DFT results

Within HSE12s, a neutral missing Rh atom (VRh) in tetragonal Cu2PtRh [P4/mmm, #123] (32-atom cell) is found to have an electronic density of states near the Fermi level (within about 0.4 eV) of 0.722 states/eV per atom.
Within r2SCAN+SOC, a neutral C interstitial defect (C_i) in rhombohedral Al2Hf5N3 [R-3m, #166] (40-atom cell) is found to have an electronic density of states near the Fermi level (within about 0.4 eV) of 0.320 states/eV per atom.
A neutral La vacancy in LaIr3Ni2 [P6/mmm] (36-atom cell) was studied in DFT-r2SCAN, where its electronic density of states near the Fermi level (within about 0.4 eV) equals 0.973 states/eV per atom.
Within optPBE-vdW, a neutral missing La atom (VLa) (8-fold site) in tetragonal AgLa4Mg3 [P4/mmm, #123] (32-atom cell) is found to have an electronic density of states near the Fermi level (within about 0.4 eV) of 1.151 states/eV per atom.
Within MS-B86bl, tetragonal Pd8V [I4/mmm, #139] is found to have an electronic density of states near the Fermi level (within about 0.4 eV) of 1.016 states/eV per atom.
Within r2SCAN+rVV10, Mg substituting for Zn in LaZnNiGe2 [I-4m2] (1 in 5) is found to have an electronic density of states near the Fermi level (within about 0.4 eV) of 0.310 states/eV per atom.
Within DFT-PBEsol, a neutral Sc interstitial in CsScUSe5 [Cmcm] (32-atom cell) is found to have an electronic density of states near the Fermi level (within about 0.4 eV) of 0.927 states/eV per atom, a spin polarisation near the Fermi level of 74.27 %, a total spin moment m_s of the cell of 10.67 μ_B and a maximum local spin moment of 2.200 μ_B.
S substituting for As in NiAs-type AlAs [P63/mmc] (8.33% S) was studied in DFT (LDA), where its electronic density of states near the Fermi level (within about 0.4 eV) equals 0.151 states/eV per atom.
Within BEEF-vdW, a neutral missing Pd atom (VPd) (10-fold site) in tetragonal Bi2InPd7Te2 [I4/mmm, #139] (24-atom cell) is found to have an electronic density of states near the Fermi level (within about 0.4 eV) of 0.446 states/eV per atom.
Within r2SCAN+D3(BJ), orthorhombic SnAuBa [Imm2, #44] is found to have an electronic density of states near the Fermi level (within about 0.4 eV) of 0.352 states/eV per atom.
Within DFT-HSE06, substitutional C on the P site (CP) (site 1 of 3) in trigonal NbTa5As3P3 [P3m1, #156] (1 in 9) is found to have an electronic density of states near the Fermi level (within about 0.4 eV) of 0.156 states/eV per atom.
A neutral Cu vacancy in PdCu4Sb [F-43m] (24-atom cell) was studied in EV93, where its electronic density of states near the Fermi level (within about 0.4 eV) equals 0.437 states/eV per atom.
Within DFT-PBEsol, Sn substituting for In in TaCo2In [Fm-3m] (25% Sn) is found to have an electronic density of states near the Fermi level (within about 0.4 eV) of 0.634 states/eV per atom, a spin polarisation near the Fermi level of -35.66 %, a total spin moment m_s of the cell of 8.475 μ_B and a maximum local spin moment of 1.047 μ_B.
Within DFT-r2SCAN, Nb3V8Al [P3m1] is found to have an electronic density of states near the Fermi level (within about 0.4 eV) of 1.098 states/eV per atom.
tetragonal AlRh3 [P4/mbm, #127] was studied in DFT-HSE06, where its electronic density of states near the Fermi level (within about 0.4 eV) equals 0.534 states/eV per atom.
Within rVV10, rhombohedral InSb3SeTe5 [R3m, #160] is found to have an electronic density of states near the Fermi level (within about 0.4 eV) of 0.224 states/eV per atom.
As substituting for S (site 3 of 3) in TiPtS3Te [P3m1] (16.7% As) was studied in rev-vdW-DF2, where its electronic density of states near the Fermi level (within about 0.4 eV) equals 0.514 states/eV per atom.
Within r2SCAN+rVV10+SOC, monoclinic Ni2Co2GeSi3 [Pm, #6] is found to have an electronic density of states near the Fermi level (within about 0.4 eV) of 0.311 states/eV per atom.
Within DFT-PBEsol, substitutional Ca on the Mo site (CaMo) in A15 trimolybdenum silicide [Pm-3n, #223] (1 in 24) is found to have an electronic density of states near the Fermi level (within about 0.4 eV) of 0.486 states/eV per atom.
Within DFT-r2SCAN, Zn substituting for Ga (next to 6 Ga, 1 Ni and 6 Pd) in Pd3NiGa4 [R3] (12.5% Zn) is found to have an electronic density of states near the Fermi level (within about 0.4 eV) of 0.378 states/eV per atom.
Within rVV10, monoclinic MoTa4Se10 [Cm, #8] is found to have an electronic density of states near the Fermi level (within about 0.4 eV) of 0.571 states/eV per atom.
Within DFT-PBEsol, trigonal TaTiN [P3m1, #156] is found to have an electronic density of states near the Fermi level (within about 0.4 eV) of 0.328 states/eV per atom.
Substitutional Ni on the Al site (NiAl) (site 1 of 5) in tetragonal Al7AuSr2 [P4mm, #99] (1 in 28) was studied in HISS, where its electronic density of states near the Fermi level (within about 0.4 eV) equals 0.256 states/eV per atom.
Ta8Ag [C2/m] was studied in DFT-PBEsol, where its electronic density of states near the Fermi level (within about 0.4 eV) equals 0.887 states/eV per atom.